Task: estimate the r2SCAN + spin-orbit coupling result for positive charge carriers (holes) in LiAuF6 (space group R-3, no. 148) (remark: The holes are so heavy that they may hop rather than move in bands, which the calculation assumes).
Answer: Seebeck coefficient at 300 K (doping 1e+18 per cm³) 810 μV/K, Seebeck coefficient at 300 K (doping 1e+19 per cm³) 611 μV/K, Seebeck coefficient at 300 K (doping 1e+20 per cm³) 413 μV/K and Seebeck coefficient at 300 K (doping 1e+21 per cm³) 217 μV/K